First-principles data

formula	space group	method	energy of formation [eV/atom]
Y2PtSi3	P6/mmm	r²SCAN	-1.09
Ba1 Ga1 Mg1 Sr1	F4̄3m	r²SCAN	-0.19